Calculated properties

compound & case & functional & remark & result \\
\hline
amorphous InGaZnO_x (In/Ga/Zn molar ratio 1/3/6) & Ga atom (neighbours O at 1.85, 1.93, 2.02 and 2.14 Å; H at 1.60 Å; nearest metal Zn at 2.77 Å; 1.6 Å from the defect) at an O vacancy with one H 3.7 Å away (charge -1; as H on metal; the missing O was bonded to 1 Ga and 3 Zn; the metals nearest to the vacant site are Ga at 1.3 Å, Ga at 1.7 Å, Zn at 2.3 Å, Zn at 3.3 Å and Zn at 3.4 Å) & r2SCAN meta-GGA & such values missed their lab check; a learned potential made the glass; metals trap two of the electrons, and in HSE06 such forms are almost never as stable as charge +1; the sign means little, as η is near 1 & ⁷¹Ga quadrupole coupling constant (C_Q) -22.6 MHz; asymmetry η$_Q$ of the quadrupole coupling tensor 1 \\
amorphous InGaZnO_x (In/Ga/Zn molar ratio 1/2/1) & Ga atom (neighbours O at 1.90, 1.92, 2.06 and 2.12 Å; H at 1.60 Å; nearest metal Zn at 2.86 Å; 1.6 Å from the defect) at interstitial H (charge -1; as H on metal; nearest metals Ga at 1.6 Å, In at 2.1 Å, Zn at 2.9 Å, Zn at 3.4 Å and Zn at 3.4 Å) & LAK on r2SCAN geometries & such values missed their lab check; a learned potential made the glass; usually not the lowest form at this charge; includes a lasting rearrangement of the glass & ⁷¹Ga quadrupole coupling constant (C_Q) 22.2 MHz; asymmetry η$_Q$ of the quadrupole coupling tensor 0.81 \\
non-crystalline Ga-Zn oxide of metal composition Ga:Zn = 5:1 & Ga atom (bonded to 4 O; 3.82 Å from the defect) at interstitial H (charge -1; as H on metal; nearest metals Ga at 1.6 Å, Ga at 2.7 Å, Ga at 3.2 Å, Ga at 3.2 Å and Zn at 3.4 Å) & HSE06 on r2SCAN geometries & such values missed their lab check; a learned potential made the glass; usually not the lowest form at this charge; includes a lasting rearrangement of the glass & ⁷¹Ga quadrupole coupling constant (C_Q) 26.0 MHz \\
non-crystalline Ga-Zn oxide of metal composition Ga:Zn = 1:1 & Ga atom (bonded to 5 O; 2.42 Å from the defect) at interstitial H (charge +1; as a hydroxyl; nearest metals Ga at 2.4 Å, Ga at 2.4 Å, Zn at 2.5 Å, Zn at 2.6 Å and Zn at 2.9 Å) & HSE06 on r2SCAN geometries & such values missed their lab check; a learned potential made the glass & ⁷¹Ga quadrupole coupling constant (C_Q) 16.6 MHz \\
non-crystalline In-Ga oxide of metal composition In:Ga = 1:5 & Ga atom (bonded to 5 O at 1.87 to 2.20 Å), pristine, quenched model 8 & r2SCAN with semicore states & such values missed their lab check; a learned potential made the glass & ⁷¹Ga quadrupole coupling constant (C_Q) -15.1 MHz \\
non-crystalline In-Ga oxide of metal composition In:Ga = 1:2 & Ga atom (bonded to 5 O; 2.56 Å from the defect) at an O vacancy holding one H (charge -1; as H on metal; the missing O was bonded to 1 In and 2 Ga; nearest metals Ga at 1.5 Å, In at 1.6 Å, Ga at 2.3 Å, Ga at 3.3 Å and In at 3.4 Å) & LAK on r2SCAN geometries & such values missed their lab check; a learned potential made the glass; metals trap two of the electrons, and in HSE06 such forms are almost never as stable as charge +1 & ⁷¹Ga quadrupole coupling constant (C_Q) -13.3 MHz \\
amorphous InGaZnO_x (In/Ga/Zn molar ratio 5/1/3) & Ga atom (bonded to 4 O; 3.44 Å from the defect) at interstitial H (charge -1; as H on metal; nearest metals In at 2.0 Å, In at 2.0 Å, Zn at 2.6 Å, Zn at 3.0 Å and Ga at 3.2 Å) & HSE06 on r2SCAN geometries & such values missed their lab check; a learned potential made the glass; usually not the lowest form at this charge & ⁷¹Ga quadrupole coupling constant (C_Q) -7.9 MHz \\
Ga$_2$O$_3$ with an amorphous structure & Ga atom (bonded to 4 O; 3.89 Å from the defect) at interstitial H (charge -1; as H on metal; nearest metals Ga at 1.5 Å, Ga at 2.5 Å, Ga at 2.8 Å, Ga at 3.0 Å and Ga at 3.2 Å) & HSE06 on r2SCAN geometries & such values missed their lab check; a learned potential made the glass; usually not the lowest form at this charge; includes a lasting rearrangement of the glass & ⁷¹Ga quadrupole coupling constant (C_Q) -26.4 MHz \\
amorphous In-Ga-Zn oxide (In:Ga:Zn = 1:4:1) & Ga atom (bonded to 4 O; to 5 O without the defect; 3.70 Å from the defect) at an O vacancy holding one H (charge -1; as H on metal; the missing O was bonded to 3 Ga; nearest metals Ga at 1.5 Å, Ga at 2.1 Å, Ga at 2.4 Å, Ga at 3.7 Å and Ga at 3.8 Å) & HSE06 on r2SCAN geometries & such values missed their lab check; a learned potential made the glass; metals trap two of the electrons, and in HSE06 such forms are almost never as stable as charge +1; the sign means little, as η is near 1 & ⁷¹Ga quadrupole coupling constant (C_Q) 19.3 MHz \\
amorphous InGaZnO_x (In/Ga/Zn molar ratio 3/2/1) & Ga atom (bonded to 4 O; 3.38 Å from the defect) at an O vacancy holding one H (charge +1; as H on metal; the missing O was bonded to 2 In and 1 Ga; nearest metals In at 1.9 Å, In at 2.1 Å, Ga at 2.7 Å, Ga at 3.1 Å and Ga at 3.4 Å) & HSE06 on r2SCAN geometries & such values missed their lab check; a learned potential made the glass; the sign means little, as η is near 1 & ⁷¹Ga quadrupole coupling constant (C_Q) 20.4 MHz \\
amorphous Ga-Zn oxide (Ga:Zn = 2:1) & Ga atom (bonded to 4 O at 1.83 to 1.88 Å) (the higher in coupling of 2 such), defect-free, quenched sample 8 & r2SCAN with semicore states & such values missed their lab check; a learned potential made the glass & ⁷¹Ga quadrupole coupling constant (C_Q) 16.5 MHz \\
low-density amorphous structure of InGaZnO$_4$ at 4.75 grams per cubic centimetre & Ga atom (bonded to 4 O; 1.93 Å from the defect) at an O vacancy with one H 4.3 Å away (charge +1; as H on metal; the missing O was bonded to 2 In and 1 Ga; the metals nearest to the vacant site are Ga at 1.9 Å, In at 2.4 Å, In at 2.9 Å, Zn at 3.3 Å and Zn at 4.0 Å) & r2SCAN meta-GGA & such values missed their lab check; a learned potential made the glass & ⁷¹Ga quadrupole coupling constant (C_Q) 20.5 MHz; asymmetry η$_Q$ of the quadrupole coupling tensor 0.36 \\
amorphous In-Ga-Zn oxide (In:Ga:Zn = 2:3:1) & Ga atom (bonded to 4 O at 1.82 to 1.93 Å), defect-free, quenched sample 3 & r2SCAN with semicore states & such values missed their lab check; a learned potential made the glass & ⁷¹Ga quadrupole coupling constant (C_Q) 22.2 MHz \\
non-crystalline Ga-Zn oxide of metal composition Ga:Zn = 1:2 & Ga atom (bonded to 4 O; 3.60 Å from the defect) (the higher in coupling of 2 such) at an O vacancy holding one H (charge +1; as H on metal; the missing O was bonded to 1 Ga and 3 Zn; nearest metals Ga at 1.8 Å, Zn at 2.3 Å, Zn at 2.4 Å, Zn at 2.5 Å and Zn at 3.6 Å) & LAK on r2SCAN geometries & such values missed their lab check; a learned potential made the glass & ⁷¹Ga quadrupole coupling constant (C_Q) 18.0 MHz \\
amorphous InGaZnO_x (In/Ga/Zn molar ratio 1/1/2) & Ga atom (bonded to 4 O; 2.86 Å from the defect) at interstitial H (charge +1; as a hydroxyl; nearest metals Zn at 2.4 Å, Zn at 2.6 Å, Zn at 2.8 Å, Ga at 2.9 Å and In at 3.0 Å) & LAK on r2SCAN geometries & such values missed their lab check; a learned potential made the glass; includes a lasting rearrangement of the glass & ⁷¹Ga quadrupole coupling constant (C_Q) 15.2 MHz \\
non-crystalline In-Ga oxide of metal composition In:Ga = 1:1 & Ga atom (neighbours O at 1.81, 1.83, 1.83 and 1.84 Å; nearest metal Ga at 3.10 Å; 2.43 Å from the defect) at interstitial H (charge +1; as a hydroxyl; nearest metals Ga at 2.4 Å, Ga at 2.5 Å, In at 2.6 Å, In at 2.6 Å and In at 2.7 Å) & HSE06 on r2SCAN geometries & such values missed their lab check; a learned potential made the glass; the sign means little, as η is near 1 & ⁷¹Ga quadrupole coupling constant (C_Q) -12.8 MHz; asymmetry η$_Q$ of the quadrupole coupling tensor 0.99 \\